Simulation summary

HSE06+D3 gives C₂P₄O₄Se₃ (C2/c, #15) a calculated band gap of 1.46 eV. mBJ gives Ca₃Nb₂O₈ (R3̄m, #166) (remark: doubtful) a m_e* of 2.17 m₀. DFT (r2SCAN) gives CuZnTe₂ (P3m1, #156) a N(E) within ~0.2 eV of E_F of 0.488 states/eV per atom and a mean Fermi velocity ⟨v_F⟩ of 4.726 10⁵ m/s. r2SCAN+D4 gives Ca3In2O6 (I4/mmm) an atomic volume of 14.4 Å³ per atom. GLLB-SC predicts that a two-dimensional crystal of InGaSSe (under an in-plane biaxial strain of +0.75%) has a calculated band gap of 2.93 eV. rev-vdW-DF2 gives h-boron nitride (P6₃/mmc, #194) (under biaxial strain of -4.5% in the (0001) plane, other dimensions fixed) an E_strain of 138.1 meV atom⁻¹ and an average in-plane stress (tensile positive) of -60.77 GPa. r2SCAN+rVV10 gives Ge₄H₈N₂S₂ (C2/c, #15) a calculated lowest direct band-gap energy E_dir of 2.952 eV. DFT (PBEsol) predicts that FeCo₉Pt₂ (P3m1, #156) (biaxial ε_∥ = +3%, (112̄0) plane) has a calculated band gap of 0.00 eV. DFT (PBEsol) gives Ru₂As₃P (Pm, #6) (biaxial ε_∥ = +1.2%, (001) plane) an atomic volume of 16.3 Å³ per atom. DFT (r2SCAN) gives WMoRuIr₅ (Pmm2, #25) an enthalpy of formation of -0.29 eV per atom. N12 gives In₅GaSb₅As (P3m1, #156) an atomic volume of 32.7 Å³ per atom. DFT (PBEsol) predicts that Mn₃PtNi₂ (Cmmm, #65) (remark: not the ground state) has an enthalpy of formation of -0.04 eV per atom. OFR2 gives SrRhGaO6 (P312) a calculated band gap of 0.00 eV. DFT (PBEsol) predicts that YAu₄Ga (Cmmm, #65) (at the lattice parameters of YCu₄Ga) has a N(E) within ~0.2 eV of E_F of 0.448 states/eV per atom, a G_VRH of 111.9 GPa, a polycrystalline Young's modulus (Hill) of 308.8 GPa, a Poisson's ratio (Hill) of 0.380, a longitudinal sound velocity v_l (polycrystalline) of 5.699 km s⁻¹ and a polycrystalline shear wave velocity of 2.510 km s⁻¹. OFR2 predicts that MnAl (P4/mmm) (-1.5% uniaxial strain along [110]) has a calculated band gap of 0.00 eV. WC gives Cu₂FeSiS₄ (Pmn2₁, #31) (moments aligned ↑↑↓↓) a total magnetic moment per atom of 0.00 μB per atom.